Computed values

Li8O2BrCl3 in Amm2 by PBEsol+D3 → energy of mixing from Li4OBr2 and Li4OCl2 in the I4/mmm structure 4.201 meV/atom